gaseous MoCl3(NCMe)⁻, triplet, rearranged, anion of: (acetonitrile)trichloromolybdenum; r2SCAN-D4//ωB97X-D3(BJ); electronic energy of the quintet relative to the triplet 0.40 eV